With PBEsol, we obtain for W3VGeSi7 in No. 44 a density of states within about 0.4 eV of the Fermi level of 0.254 states/eV per atom.